compound	symmetry	case	theory	remark	result
Sc5Pt26Te10	I4	-	r²SCAN	-	area-weighted mean surface energy from the Wulff construction 0.41 J/m^2; percentage area of the main crystallographic form in the equilibrium habit 77 %; flatness of the equilibrium crystal habit 6.51; equilibrium crystal shape (ECS) elongation 1; sphericity of the Wulff shape 0.55; energy of formation of a 5 nm nanocrystal -0.620 eV/atom
LaReBeB3	Cmmm	-	r²SCAN	-	ρ 8.45 g/cm3; energy relative to competing phases 171 meV/atom; atomisation energy per atom 5.98 eV/atom; density of states at the Fermi level 0.04 per eV per atom
Pt3AsSe5	P31m	(0001) surface	the study of adsorption in HSE06+D4 (starting from r2SCAN's structures)	at this coverage	adsorption energy ΔE_H calculated with HSE06+D4 -0.15 eV; adsorption energy ΔE_S calculated with HSE06+D4 0.34 eV; HSE06-D4 adsorption energy of H relative to that of S -0.50 eV
Tl3CaHgTa3O14	C2/c	-	r2SCAN+rVV10	-	mean atomic volume 13.1 Å^3/atom